{"formula": "PtNiGe2", "sg": "P21/m", "case": "(010) surface, 5.4 Å film", "xc": "PBEsol+DMFT", "largest long-lived d-shell local moment in the paramagnetic state [μ_B]": 0.047, "maximum instantaneous local moment of a d shell [μ_B]": 0.982, "quasiparticle mass enhancement factor m*/mb": 1.102}
{"formula": "InGa5P4As2", "sg": "C222, #21", "case": "Sn_Ga defect (site 1 of 3), 1 of 10 replaced", "xc": "HSE06", "remark": "doubtful: it includes the strain energy of another functional's geometry", "substitution energy [eV]": 2.0}
{"formula": "GeSi3C3Sn", "sg": "Amm2", "case": "(010) surface, 13.8 Å film", "xc": "HISS", "calculated VBM–CBM gap [eV]": 0.0}
{"formula": "LaFeGe3", "sg": "I4mm, #107", "case": "(100) facet, t_film = 4.3 Å", "xc": "PBEsol", "mean nearest-neighbour distance [angstrom]": 2.554, "slab thickness between the outermost nuclei [angstrom]": 2.415, "separation of the closest pair of atoms [angstrom]": 2.382}
{"formula": "Pd5AuCu2", "sg": "I4/mmm, #139", "case": "Pt_Cu defect, 1 of 8 replaced", "xc": "HSE06", "density of states N(E) averaged over approximately EF ± 0.4 eV [states/eV per atom]": 0.580}
{"formula": "La5ScZn4", "case": "(110)-cut slab, ca. 8 Å thick, outermost zinc exchanged for cadmium", "xc": "PBEsol", "density of states N(E) averaged over approximately EF ± 0.2 eV [states/eV per atom]": 1.210}
{"formula": "Hf3WAl8", "sg": "R3m, #160", "case": "Sn_Al defect (site 2 of 4), 1 of 32 replaced", "xc": "r2SCAN", "density of states N(E) averaged over approximately EF ± 0.4 eV [states/eV per atom]": 0.477}
{"formula": "InSb", "sg": "P4_2/mnm, #136", "case": "(001) facet, t_film = 11.6 Å", "xc": "PBEsol", "surface energy γ [J/m^2]": 0.4}
{"formula": "MgNb2Ir3", "sg": "P4/mmm", "case": "(101) surface, 11.3 Å film", "xc": "r2SCAN+SOC", "remark": "doubtful: it includes the strain energy of another functional's geometry", "surface energy γ [J/m^2]": 2.5}
{"formula": "Ti2Ni3Cu", "sg": "P-3m1, #164", "case": "(11-20) facet, t_film = 4.1 Å", "xc": "PET-OMat-S (machine-learned potential)", "surface energy γ [J/m^2]": 1.7}
{"formula": "InAlO3", "case": "(100)-cut slab, roughly 10 angstroms thick, using the ordered phase's crystallographic axes", "xc": "HISS", "VBM depth below vacuum [eV]": 8.4}
{"formula": "Ta2NiAl3", "sg": "R-3m", "case": "Au substituting for Ni, 1 in 4", "xc": "HSE06", "density of states N(E) averaged over approximately EF ± 0.4 eV [states/eV per atom]": 0.335}